First-principles data

When an O atom (neighbours Zn at 2.02 Å (which has 3 O), Zn at 2.03 Å (4 O), In at 2.16 Å (6 O), In at 2.17 Å (6 O); 2.52 Å from the defect) at an O vacancy (charge 0; the missing O was bonded to 1 Ga and 2 Zn; nearest metals Ga at 1.5 Å, Zn at 1.5 Å, Zn at 2.2 Å, Ga at 3.2 Å and Ga at 3.6 Å) in amorphous InGaZnO4 is calculated with LAK ΔSCF on r²SCAN geometries (remark: not checked against measurements; a learned potential made the glass), the core-level O 1s binding-energy shift (relative to its element's mean in the defect-free film) is -0.50 eV.
When an O atom (bonded to 2 Al at 1.78 to 1.90 Å and 1 In at 2.05 Å; 4.7 Å from the defect's centre; 1.4 Å into the amorphous Al2O3 from the interface) at an O vacancy (charge 0; 4.5 Å into the amorphous Al2O3 from the interface) in a stack of overlayer of Al2O3 on (001)-oriented In0.5Ga0.5As terminated by cations is calculated with HSE06 ΔSCF (remark: atoms' shifts narrowly missed their lab check; one small model of the interface; the alloy is an ordered stand-in), the core-level O 1s binding-energy shift (relative to the mean line inside the amorphous Al2O3 without the defect) is -0.58 eV.
When an O atom (in C3H5O2; bonded to C, and to Al of the surface) of reacted EtCOOH (split into C3H5O2 (on Al) and H (on O)) on bare α-Al2O3 (0001) substrate (surface concentration Γ = 0.73 nm⁻²) is calculated with PBEsol ΔSCF on r²SCAN+rVV10 geometries (remark: not checked against measurements; other products may be lower), the core-level O 1s binding-energy shift (relative to O bonded to C in gaseous EtCOOH) is -0.59 eV.
We ran PBEsol ΔSCF on r²SCAN geometries on Br at the O position in alpha-quartz SiO2 (charge +1, atom: O with 2 Si at 1.58 to 1.65 Å, 3.2 Å from the defect) (remark: such values missed their lab check) and found that its core-level O 1s binding-energy shift (relative to the perfect crystal) is 1.31 eV.
We ran PBEsol ΔSCF on r²SCAN+rVV10 geometries on an O atom (bonded to C; one of 5 alike) of intact adsorbed Mo(CO)6 on fluorinated monoclinic HfO2(-111) surface (18.3 F/nm²) (surface concentration Γ = 0.76 nm⁻²) (remark: not checked against measurements; the surface is metastable, as it has a lower form; a bond of the surface opens) and found that its core-level O 1s binding-energy shift (relative to O bonded to C in gaseous hexacarbonylmolybdenum) is -0.16 eV.
We ran r²SCAN ΔSCF on O on N's site next to P on Si's site in β-Si3N4 (space group P63/m) (charge 0, on the N site with 3 Si at 1.73 Å, atom: O with 2 Si at 1.64 Å, part of the defect) (remark: such values missed their lab check) and found that its core-level O 1s binding-energy shift (relative to O on N's site at charge +1) is -2.50 eV, its initial-state part of the O 1s shift (relative to O on N's site at charge +1) is -2.85 eV and its final-state (screening) part of the O 1s shift (relative to O on N's site at charge +1) is 0.35 eV.
When an O atom (bonded to 2 Al at 1.83 to 1.89 Å and 1 La at 2.39 Å; bonded to the added La; 4.2 Å into the amorphous Al2O3 from the electrode's outer plane) at La on Al's site (3.6 Å into the amorphous Al2O3 from the electrode's outer plane) in a stack of amorphous Al2O3 layer between (001)-oriented TiN electrodes with an additional 5.2 oxygen atoms per square nanometre is calculated with LAK ΔSCF on r²SCAN geometries (remark: atoms' shifts narrowly missed their lab check; one small model of the interface; the stack has a lower, rebuilt form; includes a wider rearrangement of the stack; atoms move off their sites; the shift's zero is unsure by a few tenths of an eV), the core-level O 1s binding-energy shift (relative to the mean line 3 to 5.5 Å from the metal in the amorphous Al2O3 without the defect) is -0.94 eV.
We ran HSE06 ΔSCF on r²SCAN geometries on an O atom (neighbours Zn at 2.02 Å (which has 4 O), Zn at 2.05 Å (4 O), Zn at 2.11 Å (4 O), In at 2.13 Å (5 O); 2.62 Å from the defect) at an O vacancy (charge 0; the missing O was bonded to 2 In, 1 Ga and 1 Zn; nearest metals In at 1.7 Å, Zn at 1.9 Å, In at 2.5 Å, Ga at 2.6 Å and Zn at 3.5 Å) in amorphous oxide with a metal composition of In:Ga:Zn = 4:2:3 (remark: not checked against measurements; a learned potential made the glass; it may ionize in a larger cell) and found that its core-level O 1s binding-energy shift (relative to its element's mean in the defect-free film) is -0.54 eV.